Simulation summary

* MoWCrO9 [P2/m]: PBEsol (remark: doubtful: the cell and its end members may not have kept one structure) excess enthalpy over a mechanical mixture of Cmmm W2MoO9 and Cmmm Cr2MoO9 19.17 meV per atom